Calculated properties

With GGA-PBEsol, we obtain for Cu$_{Ag}$ in La$_6$AgGa (C2/m) (1 in every 4 substituted) a lattice constant a of 7.487 Å, a lattice constant b of 7.509 Å, a lattice constant c of 9.215 Å, a mean distance from the doped site to its 8 nearest neighbours of 3.112 Å and a change in volume per atom of -0.840 %.